First-principles data

LAK on r2SCAN geometries run on 4H-SiC (P63mc) with V on 1.56% of the Si sites (7.6×10²⁰ cm⁻³), periodic array of neutral dopants, site beside 4 C (quasi-cubic), at the undoped r2SCAN lattice, site symmetry m, no spin-orbit coupling (remark: not checked against measurements; another form is close in energy, and other methods may prefer it) finished: shift on doping of the fourth-lowest level into which the conduction band edge splits (minority spin) = 0.088 eV, spectral weight of the fourth-lowest level into which the conduction band edge splits (minority spin) = 13 %